formula & symmetry & system & theory & remark & surface energy [J/m²] \\
\hline
HfZr$_4$Ge$_3$ & I4/mcm & (110) surface plane & r²SCAN & - & 1.83 \\
dysprosium oxysulfide (Dy$_2$O$_2$S) & P6$_3$/mmc & (0001) surface plane & r²SCAN & - & 1.09 \\
Li6BaCa3P2N8 & P21/c & (102) surface & r²SCAN & may be polar & 0.98 \\
TiTaOs$_2$ & Fm$\bar{3}$m & (111) surface plane & r²SCAN & - & 2.82 \\
Mg$_2$Cu$_3$Ga & R$\bar{3}$m & (01$\bar{1}$5) surface plane & r²SCAN & - & 1.37 \\
AlSF & P4$_2$/mmc & (001) surface plane & PBEsol & - & 0.77 \\
CuBe$_3$AlO$_5$ & R$\bar{3}$m & (11$\bar{2}$0) surface plane & r2SCAN+U & - & 1.51 \\
Ti2Mo2GeC3 & P63/mmc & (10-11) surface & r²SCAN & - & 1.91 \\